Within DFT-r2SCAN, orthorhombic TbB$_3$O$_6$ (terbium metaborate) (space group Ibam, orthorhombic) (remark: 4f levels left out) is found to have a calculated direct gap E$_g$^dir of 5.89 eV.
Within DFT-r2SCAN, CaLaIn6 (space group Fm-3m) is found to have a volume per atom of 26.4 Å3/atom.
Within DFT-r2SCAN, orthorhombic LiSc$_5$Zr$_3$N$_9$ (space group Imm2, orthorhombic) is found to have a shear modulus of 161 GPa and a Young's modulus of 387 GPa.
trigonal Y$_2$InBi$_3$ (space group P$\bar{3}$m1, trigonal) was studied in DFT-r2SCAN, where its net magnetization equals 0.00 μB/atom.